In2GaAlSbAs3 [Pmm2] (+2% uniaxial strain along [010]) was studied in PW91, where its volume equals 28.3 Å³ per atom.

Within PBEsol, TiCo2Ag [P4/mmm] is found to have a volume of 12.6 Å³ per atom.

Within PBEsol, Li2TaNbO6 [R3] ((0001) in-plane biaxial strain of +2%) is found to have a volume of 10.8 Å³ per atom.

KLiSe2 [P63/mmc] was studied in PET-OMat-S (machine-learned potential), where its volume equals 27.3 Å³ per atom.